Sc<sub>3</sub>CuO [No. 63], at 1.5 GPa by SOGGA => calculated E<sub>g</sub> 0.0 eV